{"compound": "the reaction CH3CCCCH* + O* → CH2CCCCH* + OH* on Mo(110)", "method": "harmonic transition-state theory on r2SCAN+rVV10//rev-vdW-DF2", "remark": "the same calculation in rev-vdW-DF2 missed its lab check on barriers", "log10 of the forward rate constant in s⁻¹ (200 °C, per site at unit coverages)": -3.4, "log10 of the forward rate constant in s⁻¹ (300 °C, per site at unit coverages)": -0.6, "log10 of the forward rate constant in s⁻¹ (400 °C, per site at unit coverages)": 1.4, "log10 of the backward rate constant in s⁻¹ (300 °C, per site at unit coverages)": 9.5}
{"compound": "the reaction AlBrCl* → AlBr* + Cl* on Al/Sc-terminated Al3Sc(111)", "method": "harmonic transition-state theory on r2SCAN+rVV10//rev-vdW-DF2", "remark": "the same calculation in rev-vdW-DF2 missed its lab check on barriers", "log10 of the forward rate constant in s⁻¹ (200 °C)": 10.3, "log10 of the forward rate constant in s⁻¹ (300 °C)": 10.7, "log10 of the forward rate constant in s⁻¹ (400 °C)": 11.0, "log10 of the backward rate constant in s⁻¹ (300 °C, per site at unit coverages)": 9.6}
{"compound": "surface reaction Co(CH2CHCH2)(CO)3_ads → Co(CH2CHCH)(CO)3_ads + H_ads on CoSi(100), Co/Si termination", "method": "harmonic transition-state theory on r2SCAN+rVV10//rev-vdW-DF2", "remark": "the same calculation in rev-vdW-DF2 missed its lab check on barriers; the energy of spin polarization is rev-vdW-DF2's; the slab's lower magnetic state isn't used", "log10 of the forward rate constant in s⁻¹ (200 °C)": 8.7, "log10 of the forward rate constant in s⁻¹ (300 °C)": 9.6, "log10 of the forward rate constant in s⁻¹ (400 °C)": 10.3, "log10 of the backward rate constant in s⁻¹ (300 °C, per site at unit coverages)": 5.8, "log10 of the reaction probability per collision from the gas (300 °C)": 0.0}
{"compound": "the reaction AlFI2* → AlI2* + F* on Al-terminated γ-TiAl(110)", "method": "harmonic transition-state theory on optB88-vdW//rev-vdW-DF2", "remark": "the same calculation in rev-vdW-DF2 missed its lab check on barriers", "log10 of the forward rate constant in s⁻¹ (200 °C)": 7.5, "log10 of the forward rate constant in s⁻¹ (300 °C)": 8.5, "log10 of the forward rate constant in s⁻¹ (400 °C)": 9.2, "log10 of the backward rate constant in s⁻¹ (300 °C, per site at unit coverages)": 11.0, "log10 of the reaction probability per collision from the gas (300 °C)": 0.0}